Simulation summary

Compound; Symmetry; System; Method; Remark; Sb 3d core-level shift relative to the perfect crystal [eV]; Sb 3d BE shift due to initial-state effects, relative to the perfect lattice [eV]; Core-hole screening component of the antimony 3d XPS chemical shift vs. the defect-free crystal [eV]
zinc-blende GaSb; F-43m; vacancy of Sb next to interstitial H, charge 0, atom: Sb with 4 Ga at 2.61 to 2.69 Å, 4.4 Å from the defect; r²SCAN ΔSCF; "such values missed their lab check, which had only other elements; one k-point can split like atoms by about 0.3 eV"; 0.13; 0.14; -0.01